r2SCAN ΔSCF on r2SCAN+rVV10 geometries run on clean Si-Co-Si trilayer-terminated CoSi2(111), Cl atom (bonded to Ta; Cl-Ta 2.36 Å) of intact adsorbed TaCl5, coverage 0.91 per nm² (remark: not checked against measurements; at best metastable, as a reacted form is lower) finished: initial-state part of the Cl 2p3/2 shift (relative to Cl bonded to Ta in gaseous TaCl5, 2.27 Å from its heavy neighbour, after adding the adsorbate-free surface's work function) = -1.18 eV
B2GP-PLYP-D3(BJ)//ωB97X-D3(BJ) run on gas-phase dissociative ionization e⁻ + GaMe(tBu) → GaMe + tBu⁺ + 2 e⁻ (remark: not checked against measurements) finished: thermochemical threshold energy at 0 K = 7.71 eV
RPBE//rev-vdW-DF2 run on surface dissociation step SiF2I* + * → SiFI* + F* on Co/Si-terminated CoSi(100) (remark: no saddle was found on the path) finished: energy of the proposed path's top above the adsorbed reactant = 0.66 eV
HSE06-D3(BJ)//r2SCAN+rVV10 run on amorphous Al2O3 with 7.2 OH/nm², tetrakis(dimethylamido)hafnium adsorbed on a full inhibitor layer of butylphosphonic acid (bound by BuPO3H2 + OH* → PC4H10O3* + H2O; 5.4 per nm²), less one molecule per cell,, 1.11 nm² cell (remark: not checked against measurements; one patch of a glass that a learned potential made; the reference layer relaxed to a lower form; the slab has a lower form) finished: molecular adsorption energy (negative if bound) = -0.88 eV
r2SCAN+rVV10 run on Ca and Si co-doped wurtzite AlN (16.7% and 16.7% of cation sites, respectively), (0001) film at +2% biaxial strain, one quasi-random Al32Ca8Si8N48 cell finished: density = 3.155 g/cm³, effective polar phonon frequency (perpendicular to c) = 555 cm-1, effective polar phonon frequency (along c) = 528 cm-1
PBEsol run on a (110) superlattice of rock-salt MgO and BeO, 2 and 2 cation planes in turn, stress-free, space group P1, pseudocubic axes a ≤ b, single domain at 0 K and fixed strain (remark: not checked against measurements; the rock-salt cell is probably only metastable; r2SCAN+rVV10 misses the rise in permittivity seen in real (Be,Mg)O films) finished: mean static permittivity = 9.39, static permittivity normal to the layers = 7.73, static permittivity along a = 9.09, static permittivity along b = 8.99, static permittivity along c = 10.1
r2SCAN run on the bcc W(110) / 7 O atoms per nm² / bcc W(110) junction, listed from the bottom up, close-packed rows parallel (remark: an idealized interface) finished: mean Bader charge of the interlayer's O atoms = -1.20 e, shortest O-W distance = 2.01 Å
HSE06-D3//r2SCAN+rVV10 run on adsorbed BCl3 on the Si0.5Ge0.5(100)-2×1 surface with singly Cl-terminated dimers (one Cl per dimer atom), coverage 0.82 per nm², intact (remark: not checked against measurements; one random arrangement of the alloy) finished: adsorption energy (negative if bound) = -0.31 eV
a collision-limit estimate on PBE0-D3(BJ) run on the gas-phase reaction Mo(NMe2)5 → Mo(NMe2)4 + NMe2 (remark: not checked against measurements) finished: log10 of an upper bound on the high-pressure rate constant in s⁻¹ (200 °C) = 6.9, log10 of an upper bound on the high-pressure rate constant in s⁻¹ (300 °C) = 9.1, log10 of an upper bound on the high-pressure rate constant in s⁻¹ (400 °C) = 10.6
rev-vdW-DF2 run on SiH2(NHtBu)2 adsorbed on bare C54-TiSi2(001), coverage 0.64 per nm², reacted: split into SiC8H21N2 (on Si and Ti) and H (on Si), 1 Si-H bond opened (remark: not checked against measurements; the thin slab distorts; the surface is metastable, as it has a lower form; other products may be lower) finished: reactive adsorption energy from the gas (negative if exothermic) = -2.05 eV
transition-state theory on r2SCAN+rVV10 run on bare Cu(111), 1,3-diisopropylimidazol-2-ylidene adsorbed, 1.48 nm² cell finished: Arrhenius activation energy of molecular desorption (250 °C) = 2.22 eV, log10 of the prefactor of molecular desorption in s⁻¹ (250 °C) = 17.9, log10 of the rate constant of molecular desorption in s⁻¹ (150 °C) = -8.6, log10 of the rate constant of molecular desorption in s⁻¹ (250 °C) = -3.5, log10 of the rate constant of molecular desorption in s⁻¹ (350 °C) = -0.1, log10 of the rate constant of molecular desorption in s⁻¹ (450 °C) = 2.4
optB88-vdW//r2SCAN+rVV10 run on a-Si3N4 with 4.3 NH2/nm² and 4.3 NH/nm², reaction GeH4 → GeH3* + H* (with the H going to the surface's N, opening one of the surface's Si-N bonds), 1.16 nm² cell (remark: r2SCAN+rVV10 missed its lab check on barriers; its edge-sharing tetrahedra may be unusually reactive; one patch of a glass that a learned potential made; the slab has a lower form) finished: activation barrier (from the adsorbed state) = 1.01 eV, transition-state energy (relative to the separated reactants) = 0.61 eV
PBE0-D3(BJ)//ωB97X-D3(BJ) run on the gas-phase dissociative electron attachment e⁻ + cyclopentanone → C5H7O (SMILES O=C1[CH]CCC1) + H⁻ (remark: not checked against measurements) finished: thermochemical threshold energy at 0 K = 3.11 eV
HSE06 run on all-amorphous HfO2-on-Al2O3 stack, Al atom (bonded to 4 O at 1.72 to 2.02 Å; 1.8 Å from the defect's centre; 1.6 Å into the amorphous Al2O3 from the interface) at an O vacancy (charge 0; 1.9 Å into the amorphous Al2O3 from the interface) in a stack (remark: one small model of the interface) finished: intrinsic-atomic-orbital (IAO) charge of Al (ground state) = 0.98 e
PBEsol ΔSCF on r2SCAN+rVV10 geometries run on bare Co(0001) slab, surface Co atom (bonded to H and 9 Co, and to S of the adsorbate; 0.1 Å above the adsorbate-free surface's top heavy atom) beside the adsorbed product of the step EtSH → SEt* + H* (EtSH dissociates at a bond to H), coverage 1.19 per nm² (remark: its lab check passed, but had no case like this; the product may have lower forms; about the mean of a spin-split line) finished: core-level Co 2p3/2 binding-energy shift (relative to the substrate's own line) = -0.11 eV
B3LYP-D4/C-PCM run on third intermediate in the aqueous cleavage of the Si-O bond of Si(CH2Cl)(OH)2-OSiH3 (a cluster model of a low-k film or a silane's monolayer) by HF with H3O⁺, 3 further explicit waters, etchant at 1 mol/L, its parts already together, associative path; at this point: adduct finished: Si-O distance (bond to the leaving group) = 1.974 Å, Si-F distance (new bond) = 1.686 Å, angle between the new bond and the bond to the leaving group = 175 degrees
RPBE on r2SCAN+rVV10 geometries run on wurtzite AlN(0001) film sandwiched between Si-terminated CoSi2(111) electrodes under short-circuit conditions, 8 cation planes thick, fluorite-type CoSi2 strained to fit the film, abrupt single-domain model (remark: the same calculation in r2SCAN+rVV10 missed its lab check; an electrode reconstructed; includes any change in the interface's bonding) finished: change in the electron barrier on polarization switching (pointing away from the electrode minus toward it) = -0.45 eV
r2SCAN + Boltzmann transport run on annealed fcc Ir(100) surface with 7.6 randomly deposited O atoms per nm², mean of 2 samples, 118 Å² surface cell (remark: this method missed its lab check) finished: diffuseness 1 - p of electron scattering (share of drift momentum lost, 0 if specular) = 0.704, added resistivity times thickness per surface of a thick film = 5.22 μΩ cm nm
r2SCAN-D4//ωB97X-D3(BJ) run on removal of one hydrogen atom from an isolated WH2Cl molecule to leave WHCl (remark: not checked against measurements) finished: bond dissociation energy at 0 K = 2.95 eV
ωB97X-D3(BJ) run on gaseous dmamp⁻, singlet, anion of: 1-dimethylamino-2-methyl-2-propoxyl radical finished: C-O bond length = 1.356 Å
HSE06 ΔSCF on r2SCAN geometries run on amorphous InGaZnO4 cooled from the melt at 3 K/ps, Zn atom (with a share of the trapped electrons; neighbours O at 1.89 and 1.95 Å; nearest metal Ga at 2.34 Å; 2.74 Å from the defect) at interstitial H (charge -1; as a hydroxyl; nearest metals Ga at 2.4 Å, Zn at 2.5 Å, Ga at 2.5 Å, Zn at 2.7 Å and Zn at 2.8 Å) (remark: not checked against measurements; a learned potential made the glass; it may ionize in a larger cell; metals trap two of the electrons, and in HSE06 such forms are almost never as stable as charge +1; includes a lasting rearrangement of the glass; without the cell's charged background, about 0.2 eV higher per unit of positive charge) finished: core-level Zn 2p binding-energy shift (relative to its element's mean in the defect-free film) = -0.27 eV
r2SCAN+rVV10 on rescaled rev-vdW-DF2 geometries run on substitutional Hf on one Al site 4.0 Å below the Al-terminated Al3Ti(110) surface (remark: the same calculation in rev-vdW-DF2 missed its lab check on pure metals) finished: substitution energy (Hf taken from solid Hf, Al returned to solid Al) = 0.56 eV
LAK + Boltzmann transport with a constant mean free path run on Mg2Ru5B4 (Pbam), r2SCAN structure, axes c < a < b (remark: not checked against measurements) finished: transverse orbital magnetoresistance Δρ/ρ (averaged over three axes, with field times mean free path at 100 T nm) = 2.8 %, transverse orbital magnetoresistance Δρ/ρ (averaged over three axes, with field times mean free path at 1000 T nm) = 53 %, longitudinal orbital magnetoresistance Δρ/ρ (averaged over three axes, with field times mean free path at 100 T nm) = 0.91 %, longitudinal orbital magnetoresistance Δρ/ρ (averaged over three axes, with field times mean free path at 1000 T nm) = 16 %
TASK on r2SCAN geometries run on In-doped SiGe (F-43m, 6.25% of Si sites substituted, 1.5×10²¹ cm⁻³), ordered alloy, periodic array of neutral dopants, at the undoped r2SCAN lattice, no spin-orbit coupling (remark: not checked against measurements) finished: Fermi level below the valence band edge (undoped host with as many holes in rigid bands) = 0.501 eV, density of states at the Fermi level (undoped host with as many holes in rigid bands) = 5e+21 per eV per cm³